Formula & Symmetry & Functional & Mean distance from the Na site to its first shell of neighbours [Å] \\
\hline
monoclinic Na4GeCS6 & Cm & DFT (PBE) & 2.854 \\